DFT results

With DFT (r2SCAN), we obtain for BaPbBiTaO6 (space group R3) a magnetic moment of 0.00 μB per atom.
With DFT (r2SCAN), we obtain for SrGeTeS (space group Pmn2_1) a density of 4.75 g/cm³ and a cohesive energy of 3.93 eV/atom.
With DFT (r2SCAN), we obtain for CsLuMgS3 (space group Cmcm) a density of 4.28 g/cm³, an energy above competing phases of 19 meV/atom and a cohesive energy of 4.53 eV/atom.
With r2SCAN+rVV10, we obtain for K2ZnI4 (space group P21) a change of the mean refractive index with pressure of 58.80 10⁻³ per GPa, a largest stress-optic coefficient of 17.38 per TPa, a largest acousto-optic figure of merit for longitudinal sound of 74.3 10⁻¹⁵ s³/kg and a largest Brillouin figure n⁷p²/ρv of 454.3 10⁻⁹ m² s/kg.
Calculations on SrMg3Ge (space group I4mm) with DFT (r2SCAN) yield a density of 2.98 g/cm³, an energy above competing phases of 69 meV/atom, a cohesive energy of 2.48 eV/atom and a states at Fermi level of 0.26 per eV per atom.
With r2SCAN+rVV10 with independent particles and r2SCAN+rVV10's gap, at 589 nm, we obtain for GaTeCl (space group Pnnm) (gap: own, wavelength: 589, thickness: 500) a refractive index at 589 nm, if that lies below the direct gap of 2.76 and a birefringence at 589 nm, if that lies below the direct gap of 0.486.
With DFT (r2SCAN), we obtain for Ni7CuP16 (space group P-1) a magnetic moment of 0.00 μB per atom.
With r2SCAN+D4, we obtain for Te2O3F2 (space group Pmn2_1) a density of 4.64 g/cm³ and an energy above competing phases of 94 meV/atom.
With DFT (r2SCAN), we obtain for Li8SnO6 (space group R-3) a formation energy of -2.03 eV per atom.
With DFT (r2SCAN), we obtain for ThHfN2 (space group R-3m) a width of the clear window above the lowest plasmon of 0.00 eV, a width of the hyperbolic range of photon energy of 0.00 eV, a chroma C* of 41, a lightness L* of 88, a redness a* of -10 and a yellowness b* of 40.
With DFT (r2SCAN), we obtain for Nb5Si3 (space group I4/mcm) a formation energy of -0.74 eV per atom. Experimentally, Nb5Si3 (I4/mcm) has a formation enthalpy of -485.3 kJ/mol (298 K).
Calculations on BaTiSi3O9 (space group P-6c2) with hybrid DFT (HSE06) yield a calculated least direct gap of 5.11 eV.
With DFT (r2SCAN), we obtain for TiCrC2 (space group R-3m) a largest atomic moment of 1.77 μB, a magnetisation of 0.55 T, a size of the spin polarisation at Fermi level of 70 % and a lead of parallel spins over the best other order of 10 meV per magnetic atom.
Calculations on KInMo2O8 (space group P-3m1) with DFT (r2SCAN) yield a density of 3.70 g/cm³ and a cohesive energy of 5.24 eV/atom.
Calculations on LiSr2AgH6 (space group P4/mmm) with DFT (r2SCAN) yield a calculated band gap of 0.05 eV.
With DFT (PBE), we obtain for CaPt2CdH (space group P4/mmm) a magnetic moment of 0.00 μB per atom.